Computed values

1. Co2F6Na [No. 1]: r²SCAN+U mass per unit volume 3.75 g/cm³, energy relative to the most stable decomposition products 39 meV per atom
2. Cr3FeHf2 [No. 166], non-spin-polarized: DFT-PBE mass per unit volume 10.83 g/cm³, atomisation energy per atom 5.15 eV atom⁻¹, DOS at E_F 1.06 per eV per atom
3. FeLa2NiO6 [No. 51]: r²SCAN+U mass per unit volume 6.87 g/cm³, DOS at E_F 0.113 per eV per atom
4. LaMn2TaO6 [P21]: r²SCAN+U mass per unit volume 7.02 g/cm³, energy relative to the most stable decomposition products 26 meV per atom
5. Br3Cl3W2 [No. 59]: r²SCAN+U+rVV10 mass per unit volume 5.36 g/cm³, energy relative to the most stable decomposition products 22 meV per atom
6. NiAlF6 [P-1]: r²SCAN+U mass per unit volume 3.92 g/cm³
7. Hg7Te3 [No. 36], non-spin-polarized: DFT-r2SCAN mass per unit volume 8.93 g/cm³, atomisation energy per atom 1.10 eV atom⁻¹, DOS at E_F 0.011 per eV per atom
8. O12S3TcV [No. 146]: DFT-r2SCAN mass per unit volume 3.25 g/cm³, energy relative to the most stable decomposition products 16 meV per atom, atomisation energy per atom 4.74 eV atom⁻¹, DOS at E_F 0.27 per eV per atom
9. MgSn2F6 [C2]: r²SCAN+rVV10 mass per unit volume 4.63 g/cm³, atomisation energy per atom 4.43 eV atom⁻¹
10. Cr2P [No. 189], non-spin-polarized: DFT-r2SCAN mass per unit volume 6.60 g/cm³, atomisation energy per atom 3.60 eV atom⁻¹, DOS at E_F 1.168 per eV per atom
11. Pb2InNbO6 [R3]: DFT-r2SCAN mass per unit volume 8.57 g/cm³, energy relative to the most stable decomposition products 28 meV per atom, atomisation energy per atom 5.15 eV atom⁻¹
12. LiTaO2F2 [I-4m2]: r²SCAN+rVV10 mass per unit volume 6.02 g/cm³, energy relative to the most stable decomposition products 36 meV per atom, atomisation energy per atom 6.14 eV atom⁻¹
13. NiSTh [No. 194]: DFT-r2SCAN mass per unit volume 10.08 g/cm³, energy relative to the most stable decomposition products 173 meV per atom, atomisation energy per atom 5.78 eV atom⁻¹, DOS at E_F 0.14 per eV per atom
14. Cu3I4Li [No. 215]: r²SCAN+rVV10 mass per unit volume 5.27 g/cm³, atomisation energy per atom 2.93 eV atom⁻¹
15. HfNi5 [No. 191]: DFT-PBE mass per unit volume 10.23 g/cm³, energy relative to the most stable decomposition products 59 meV per atom, atomisation energy per atom 5.32 eV atom⁻¹, DOS at E_F 1.07 per eV per atom
16. CsO8P2Sb [No. 147]: DFT-r2SCAN mass per unit volume 3.91 g/cm³, energy relative to the most stable decomposition products -36 meV per atom, atomisation energy per atom 4.92 eV atom⁻¹
17. CuFe3O6 [Cm]: DFT-r2SCAN mass per unit volume 5.08 g/cm³, energy relative to the most stable decomposition products 56 meV per atom, atomisation energy per atom 4.86 eV atom⁻¹
18. C2VW [No. 194]: DFT-r2SCAN mass per unit volume 11.11 g/cm³, atomisation energy per atom 7.21 eV atom⁻¹, DOS at E_F 0.334 per eV per atom
19. NaTlPbO2 [C2/m]: r²SCAN+rVV10 mass per unit volume 8.38 g/cm³, energy relative to the most stable decomposition products -8 meV per atom, atomisation energy per atom 3.66 eV atom⁻¹
20. S4Tl3V [No. 215], non-spin-polarized: DFT-r2SCAN mass per unit volume 3.11 g/cm³, atomisation energy per atom 3.50 eV atom⁻¹ [measured: S4Tl3V (cubic, I-43m): density 6.24 g/cm³]
21. AsAuRb2 [No. 63]: DFT-r2SCAN mass per unit volume 5.58 g/cm³, energy relative to the most stable decomposition products -49 meV per atom, atomisation energy per atom 2.55 eV atom⁻¹
22. Ba14Er5NbO24 [R-3]: DFT-HSE06 mass per unit volume 6.78 g/cm³, energy relative to the most stable decomposition products 33 meV per atom
23. Ag3Te2Tl [No. 6]: DFT-PBE mass per unit volume 7.15 g/cm³, atomisation energy per atom 2.51 eV atom⁻¹
24. AsCaHMg [No. 129]: r²SCAN+rVV10 mass per unit volume 3.21 g/cm³, energy relative to the most stable decomposition products 61 meV per atom, atomisation energy per atom 3.27 eV atom⁻¹